Calculated properties

r2SCAN+rVV10 gives Cl5CsLaNa [C2/c] a main component V_zz of the EFG tensor at Cs of 6.00 ×10²¹ V/m², a cesium electric field gradient (EFG) asymmetry parameter of 0.89, an absolute value of eQV_zz/h at the cesium nucleus of 0.498 MHz, a highest Cs NQR frequency of 0.098 MHz, a main component V_zz of the EFG tensor at Na of 0.71 ×10²¹ V/m² and a sodium electric field gradient (EFG) asymmetry parameter of 0.49.